Simulation summary

Calculations on a surface W atom (bonded to H, O and 10 W; 1.2 Å below the adsorbate-free surface's top heavy atom) beside the adsorbed product of the step SiH3(NiPr2) → SiH3* + NiPr2* on W(110), with half a layer of O in threefold hollows (2×1) (coverage 0.88 per nm²) with r2SCAN on r2SCAN+rVV10 geometries (remark: the product may have lower forms) yield a W Bader charge (ground state) of 0.41 e and a QTAIM charge of W in the presence of the core hole, including the hole's charge of -0.15 e.